DFT results

formula & symmetry & system & method & result \\
\hline
tetragonal C5 Mn4 & I4/m & - & MACE-MPA-0 (machine-learned potential) & formation energy 0.48 eV/atom \\
monoclinic As1 Au1 Te4 & C2/m & at 6 GPa & GGA-PBEsol & volume 24.3 Å³/atom \\